pristine CoSi2(111) terminated by a complete Si–Co–Si triple layer, Cl atom (in Cl3Nb; bonded to Nb, and to Si of the surface; one of 2 alike) of reacted NbCl5 (split into Cl3Nb (on Co and Si) and 2 × Cl (on Si)), areal coverage of 0.91 per square nanometer / r2SCAN+rVV10 (remark: other products may be lower) / interatomic distance between bonded Cl and Nb atoms 2.67 Å / distance from adsorbate Cl to the bonded surface Si atom 2.19 Å / Δz above the uppermost heavy atom of the adsorbate-free surface 2.2 Å
clean NiSi(010) (Pnma setting, b the shortest axis), Cl atom (in Cl3Nb; bonded to Nb, and to Ni of the surface) of reacted NbCl5 (split into Cl3Nb (on Ni and Si), Cl (on Si) and Cl (on Ni and Si)), areal coverage of 0.89 per square nanometer / r2SCAN+rVV10 (remark: the thin slab distorts; the surface is metastable, as it has a lower form; other products may be lower) / interatomic distance between bonded Cl and Nb atoms 2.43 Å / distance from adsorbate Cl to the bonded surface Ni atom 2.33 Å / Δz above the uppermost heavy atom of the adsorbate-free surface 2.4 Å